DFT results

With optB88-vdW on rev-vdW-DF2 geometries, we obtain for an ordered monolayer of the aminosilane C10H17NSi (O-H* + R-SiMe2(NMe2) → O-SiMe2R* + HNMe2, R = phenyl) on 4H-SiC(0001), with one OH on each top Si atom (remark: this kind of calculation missed its lab check; on the hexagonally stacked one of this polytype's two terraces; at one density or more, the reference surface relaxed to a lower form) a surface coverage that minimizes the energy per molecule (out of 2.04, 2.44 and 3.05) of 2.04 molecules/nm².

With rev-vdW-DF2, we obtain for an ordered monolayer of the phosphonic acid C10H6F17O3P (R-PO(OH)2 → RPO3H* + ½ H2, R = 1H,1H,2H,2H-perfluorodecyl) on bare Al(111) substrate (remark: this kind of calculation missed its lab check) a surface coverage that minimizes the energy per molecule (out of 2.42, 2.9 and 3.63) of 2.90 molecules/nm².

With rev-vdW-DF2, we obtain for an ordered monolayer of the thiol C12H26S (R-SH → RS* + ½ H2, R = dodecyl) on bare Pd(111) substrate (remark: this kind of calculation missed its lab check; r2SCAN+rVV10's magnetism here may be an artefact) a surface coverage that minimizes the energy per molecule (out of 3.81, 4.36 and 5.09) of 3.81 molecules/nm².

With r2SCAN+rVV10 on rev-vdW-DF2 geometries, we obtain for an ordered monolayer of the amine C6H7N (R-NH2 → RNH2*, R = phenyl) on bare (1-102) surface of α-Al2O3 (remark: this kind of calculation missed its lab check) a surface coverage giving the lowest energy per molecule, out of 2.74 and 4.11 of 2.74 molecules/nm².

With BEEF-vdW on rev-vdW-DF2 geometries, we obtain for an ordered monolayer of the carboxylic acid C12H24O2 (R-COOH → RCOO* + ½ H2, R = undecyl) on bare Rh(111) substrate (remark: this kind of calculation missed its lab check) a surface coverage that minimizes the energy per molecule (out of 4.02, 4.6 and 5.36) of 5.36 molecules/nm².

With optB88-vdW on rev-vdW-DF2 geometries, we obtain for an ordered monolayer of the carboxylic acid C11H5F17O2 (R-COOH → RCOO* + ½ H2, R = 1H,1H,2H,2H-perfluorodecyl) on bare Nb(110) substrate (remark: this kind of calculation missed its lab check; at one density or more, a carboxylate has bent over, and binds through its carbon too) a surface coverage that minimizes the energy per molecule (out of 2.61, 3.26 and 3.72) of 3.26 molecules/nm².

Calculations on an ordered monolayer of C6H6O (R-OH → RO* + H*, R = phenyl, H* on a surface anion) on uncoated hexagonal La2O3 (0001) with rev-vdW-DF2 (remark: this kind of calculation missed its lab check; at one density or more, includes a rearrangement of the surface) yield a surface coverage that minimizes the energy per molecule (out of 2.99, 3.74 and 4.99) of 3.74 molecules/nm².

With r2SCAN+rVV10 on rev-vdW-DF2 geometries, we obtain for an ordered monolayer of the thiol C6HF5S (R-SH → RS* + H*, R = pentafluorophenyl, H* on a surface anion) on uncoated GaN(10-10) substrate (remark: this kind of calculation missed its lab check) a surface coverage that minimizes the energy per molecule (out of 2.43, 3.04 and 4.06) of 3.04 molecules/nm².

With optB88-vdW on rev-vdW-DF2 geometries, we obtain for an ordered monolayer of the thiol C12H23F3S (R-SH → RS* + ½ H2, R = 12,12,12-trifluorododecyl) on bare Ag(111) (remark: this kind of calculation missed its lab check; without the metal adatoms that real thiolates bind) a surface coverage that minimizes the energy per molecule (out of 3.47, 3.97 and 4.63) of 3.47 molecules/nm².

Calculations on an ordered monolayer of the thiol C12H23F3S (R-SH → RS* + H*, R = 12,12,12-trifluorododecyl, H* on a surface anion) on bare monoclinic ZrO2(-111) with rev-vdW-DF2 (remark: this kind of calculation missed its lab check; at one density or more, protons moved, so the layer isn't quite the equation's product) yield a surface coverage giving the lowest energy per molecule, out of 2.25 and 4.51 of 2.25 molecules/nm².

Calculations on an ordered monolayer of the amine C8H19N (R-NH2 → RNH2*, R = octyl) on uncoated NiAl(110) substrate with r2SCAN+rVV10 on rev-vdW-DF2 geometries (remark: this kind of calculation missed its lab check) yield a surface coverage giving the lowest energy per molecule, out of 3.46 and 4.33 of 3.46 molecules/nm².

Calculations on an ordered monolayer of the carboxylic acid C19H38O2 (R-COOH → RCOO* + ½ H2, R = octadecyl) on bare Co(0001) with r2SCAN+rVV10 on rev-vdW-DF2 geometries (remark: this kind of calculation missed its lab check) yield a surface coverage that minimizes the energy per molecule (out of 3.81, 4.76 and 5.44) of 5.44 molecules/nm².